First-principles data

When the B-C pair (interstitial B and interstitial C) in Mo (Im-3m) (108-site supercell, 1.58 Å apart, sharing no host neighbours, B beside 4 Mo, C beside 4 Mo) is calculated with RPBE on rescaled r²SCAN geometries (remark: not checked against measurements; the interaction reaches far, so further shells and periodic images may matter), the binding energy (positive if they attract) is -0.958 eV.
We ran HSE06+rVV10 on r²SCAN+rVV10 geometries on Sr adatom on free-standing 1H-MoTe<sub>2</sub> monolayer with a Mo monovacancy (remark: the same calculation in r2SCAN+rVV10 missed its lab check) and found that its binding energy (at its deepest site, against the free atom, positive if bound) is 4.36 eV, its energy relative to the free atom (at the transition state for passing through) is -2.08 eV, its energy relative to an adatom on the pristine sheet (at its deepest site) is -2.88 eV and its energy relative to an adatom on the pristine sheet (at the transition state for passing through) is -0.59 eV.
We ran RPBE on rescaled r²SCAN geometries on the As-O pair (As on Si's site and O off-centre on a vacant Ni site) in NiSi (Pnma) (MnP-type, 96-site supercell, pair separation 2.91 Å, lattice-site separation 2.26 Å, no common host neighbors, O coordinated by 3 Si) (remark: not checked against measurements; may include binding to the vacancy beside O) and found that its binding energy (positive if they attract) is 0.482 eV.
When the F-O pair (F off-centre on a vacant Ru site and interstitial O) in RuAl (Pm-3m) (CsCl-type, supercell with 108 lattice sites) is calculated with r2SCAN (remark: not checked against measurements; may include binding to the vacancy beside F), the binding energy (of the most stable configuration found, positive if they attract) is 1.216 eV.
When one Br atom on free-standing graphene with a single C vacancy whose 3 rim atoms are replaced by N is calculated with rev-vdW-DF2 on r²SCAN+rVV10 geometries (remark: barely checked against measurements), the binding energy (at its deepest site, against the free atom, positive if bound) is 1.16 eV, the energy relative to ½ Br2 (at its deepest site) is 0.08 eV and the energy relative to an adatom on the pristine sheet (at its deepest site) is -0.30 eV.
We ran r2SCAN on the Mn-N pair (Mn on Cu's site and interstitial N) in CuAl<sub>2</sub> (I4/mcm) (structure: θ phase, supercell size: 96 sites) (remark: not checked against measurements; the functionals find different magnetic states; may not be converged with the k-mesh) and found that its binding energy (of the most stable configuration found, positive if they attract) is 0.028 eV.
We ran r²SCAN+rVV10 on one Sr atom on free-standing monolayer 1T-PtSe2 with two Se vacancies, one in each face and as close as they can be (remark: this method missed its lab check) and found that its binding energy (at its deepest site, against the free atom, positive if bound) is 5.09 eV, its energy relative to the free atom (at the transition state for passing through) is -3.47 eV, its energy relative to bulk Sr (at its deepest site) is -3.11 eV, its energy relative to bulk Sr (at the transition state for passing through) is -1.50 eV, its energy relative to an adatom on the pristine sheet (at its deepest site) is -2.31 eV and its energy relative to an adatom on the pristine sheet (at the transition state for passing through) is -0.69 eV.
When single Hf atom on free-standing ML 1H-WSe<sub>2</sub> with an in-plane Se divacancy, both vacancies in the top face at adjacent sites is calculated with RPBE on r²SCAN+rVV10 geometries (remark: the same calculation in r2SCAN+rVV10 missed its lab check), the binding energy (at its deepest site, against the free atom, positive if bound) is 5.60 eV, the energy relative to the free atom (at the transition state for passing through) is -1.38 eV, the energy relative to an adatom on the pristine sheet (at its deepest site) is -4.61 eV and the energy relative to an adatom on the pristine sheet (at the transition state for passing through) is -0.40 eV.
We ran HSE06+rVV10 on r²SCAN+rVV10 geometries on Ga adatom on free-standing 1H-MoTe<sub>2</sub> monolayer with a Mo monovacancy (remark: the same calculation in r2SCAN+rVV10 missed its lab check) and found that its binding energy (at its deepest site, against the free atom, positive if bound) is 4.32 eV and its energy relative to an adatom on the pristine sheet (at its deepest site) is -2.68 eV.
When the Mn-N pair (Mn on Ir's site and interstitial N) in Ir (Fm-3m) (108-atom host supercell) is calculated with PBEsol on rescaled r²SCAN geometries (remark: not checked against measurements; the functionals find different magnetic states), the binding energy (of the most stable configuration found, positive if they attract) is 0.766 eV.
We ran RPBE-D3(0) on r²SCAN+rVV10 geometries on Si (one atom) on suspended graphene with a 21.8° tilt boundary of pentagons and heptagons (remark: barely checked against measurements; a lower site may be missing) and found that its binding energy (at its deepest site, against the free atom, positive if bound) is 1.38 eV and its energy relative to an adatom on the pristine sheet (at its deepest site) is -0.95 eV.
When a lone P atom on free-standing monolayer h-BN with a four-atom defect hole consisting of one N site and its three neighbouring sites is calculated with HSE06-D3(BJ) on r²SCAN+rVV10 geometries (remark: barely checked against measurements), the binding energy (at its deepest site, against the free atom, positive if bound) is 8.59 eV.
We ran r2SCAN on the Mn-Cl pair (Mn on Cu's site and Cl on Cu's site) in Cu (Fm-3m) (108-site supercell, 2.45 Å apart, on lattice sites 2.53 Å apart, sharing 4 host neighbours) (remark: this method missed its lab check on indium's pairs in Cu and Ag) and found that its binding energy (positive if they attract) is 0.074 eV.
When single Zr atom on unsupported 1H-phase WS<sub>2</sub> monolayer with a pore left by removing one W and its full shell of six S is calculated with r²SCAN+rVV10 (remark: this method missed its lab check; the empty opening is metastable), the binding energy (at its deepest site, against the free atom, positive if bound) is 9.07 eV, the energy relative to the free atom (at the transition state for passing through) is -8.74 eV, the energy relative to bulk Zr (at its deepest site) is -3.11 eV, the energy relative to bulk Zr (at the transition state for passing through) is -2.78 eV, the energy relative to an adatom on the pristine sheet (at its deepest site) is -6.84 eV and the energy relative to an adatom on the pristine sheet (at the transition state for passing through) is -6.51 eV.